DFT results

| Compound | Case | Method | Remark | Quadrupole coupling C_Q of ¹¹⁵In [MHz] |
|---|---|---|---|---|
| InGaZnO₄ (amorphous, quench rate = 3 K/ps) | In atom (bonded to 5 O; 3.94 Å from the defect) at an O vacancy holding one H (charge -1; as H on metal; the missing O was bonded to 2 In, 1 Ga and 1 Zn; nearest metals In at 1.3 Å, In at 2.1 Å, Ga at 2.3 Å, Zn at 2.7 Å and Ga at 3.4 Å) | HSE06 on r²SCAN geometries | such values missed their lab check, which had only other elements; a learned potential made the glass; metals trap two of the electrons, and in HSE06 such forms are almost never as stable as charge +1 | 176 |